We ran BSE on r2SCAN on BaZnOS (Cmcm) and found that its linear dichroism of the S K edge is 0.32 Mb and its depth of the S K edge's first peak under the conduction band by the Bethe-Salpeter equation is -0.6 eV.
We ran BSE on r2SCAN on alpha′-gallium(III) sulfide (Cc, #9) and found that its linear dichroism of the S K edge is 0.24 Mb and its depth of the S K edge's first peak under the conduction band by the Bethe-Salpeter equation is 0.7 eV.
We ran BSE on r2SCAN on trigonal Bi2Sn2S5 (P-3m1, #164) and found that its linear dichroism of the S K edge is 0.26 Mb and its depth of the S K edge's first peak under the conduction band by the Bethe-Salpeter equation is -0.9 eV.
When orthorhombic Cu2ZnGeSe2S2 (Pmn21, #31) is calculated with BSE on r2SCAN, the linear dichroism of the S K edge is 0.42 Mb and the depth of the S K edge's first peak under the conduction band by the Bethe-Salpeter equation is 0.5 eV.
We ran BSE on r2SCAN on chalcopyrite copper gallium sulfide (I-42d, #122) and found that its linear dichroism of the S K edge is 0.05 Mb and its depth of the S K edge's first peak under the conduction band by the Bethe-Salpeter equation is -0.1 eV.
When orthorhombic Ag3AsS4 (silver thioarsenate) (Pmn21, #31) is calculated with BSE on r2SCAN, the linear dichroism of the S K edge is 0.37 Mb and the depth of the S K edge's first peak under the conduction band by the Bethe-Salpeter equation is 0.6 eV.
When rhombohedral CsTmS2 (R-3m, #166) is calculated with BSE on r2SCAN, the linear dichroism of the S K edge is 0.06 Mb and the depth of the S K edge's first peak under the conduction band by the Bethe-Salpeter equation is -4.5 eV.
We ran BSE on r2SCAN on trigonal MoSeS (molybdenum sulfide selenide) (P-3m1, #164) and found that its linear dichroism of the S K edge is 0.32 Mb and its depth of the S K edge's first peak under the conduction band by the Bethe-Salpeter equation is -0.3 eV.
We ran BSE on r2SCAN on enargite-type copper thiophosphate and found that its linear dichroism of the S K edge is 0.35 Mb and its depth of the S K edge's first peak under the conduction band by the Bethe-Salpeter equation is 1.0 eV.
We ran BSE on r2SCAN on rhombohedral RbBS2 (R-3c, #167) and found that its linear dichroism of the S K edge is 0.34 Mb and its depth of the S K edge's first peak under the conduction band by the Bethe-Salpeter equation is 2.5 eV.